Simulation summary

Compound  Space group  Theory  n(Rb 4p) per atom summed over filled states  Centroid of the occupied Rb 4p PDOS (E_VBM = 0) [eV]  n(Y 4d) per atom summed over filled states  n(Np 6d) per atom summed over filled states  n(Np 5f) per atom summed over filled states  Centroid of the occupied Np 5f PDOS (E_VBM = 0) [eV]
Rb₃Y₃NpTe₈ (rubidium yttrium neptunium telluride)  R-3m, #166  r2SCAN+rVV10  6.0  -11.08  1.8  2.3  4.0  -1.00